Calculated properties

- MnS2 (R-3m), sheet, 4 layers: r²SCAN+rVV10 CBM depth below vacuum 5.50 eV
- orthorhombic InGaAl3P5 (#44), (0 1 0) facet, 7.8 Å thick: r²SCAN+D4 CBM depth below vacuum 4.16 eV
- CaMgSbI, isolated sheet: PBEsol+D3(BJ) CBM depth below vacuum 3.73 eV
- YTaN$_{2}$O (Pmc2$_{1}$), (010) surface plane, 10.9 Å thick film: DFT-PBEsol CBM depth below vacuum 3.06 eV
- Ca$_{2}$Ti$_{3}$O$_{8}$ (C2/m), (110) surface plane, 5.2 Å thick film: HISS CBM depth below vacuum 2.93 eV
- In$_{2}$Ga$_{4}$Te$_{3}$S$_{3}$, isolated sheet: r²SCAN+D3(BJ) (remark: doubtful) CBM depth below vacuum 4.00 eV
- TiGeO4 (P21/c), (001) surface, 9.8 Å film: PBEsol+U CBM depth below vacuum 4.33 eV
- K2PdS2 (Immm), (100) surface, 10.8 Å film: DFT (LDA) CBM depth below vacuum 2.96 eV
- Na$_{3}$LiWO$_{5}$ (P$\bar{1}$), (010) surface plane, 11.4 Å thick film: N12-SX CBM depth below vacuum 1.15 eV
- ZnBi$_{2}$O$_{6}$ (P$\bar{3}$1m), (10$\bar{1}$0) surface plane, 9.5 Å thick film: DFT (r2SCAN) CBM depth below vacuum 6.42 eV
- In$_{3}$Ga$_{2}$As$_{2}$Sb$_{3}$ (I$\bar{4}$m2), (100) surface plane, 4.4 Å thick film: r²SCAN+rVV10 CBM depth below vacuum 4.17 eV
- LuCuSi (P6$_{3}$/mmc), (11$\bar{2}$0) surface plane, 4.1 Å thick film: DFT-PBEsol CBM depth below vacuum 3.97 eV
- WSSe, isolated sheet: hybrid DFT (HSE06) CBM depth below vacuum 3.67 eV
- MgF$_{2}$, slab cut parallel to the (110) plane, ≈10 Å thick, F → Br substitution at the outermost F sites: r²SCAN+D3(BJ)-ATM CBM depth below vacuum 3.45 eV
- AgCuF$_{6}$ (R$\bar{3}$), (11$\bar{2}$0) surface plane, 7.9 Å thick film: HISS CBM depth below vacuum 8.92 eV
- Sr$_{2}$AsI (R$\bar{3}$m), (11$\bar{2}$0) surface plane, 18.2 Å thick film: PBEsol+D3 CBM depth below vacuum 1.88 eV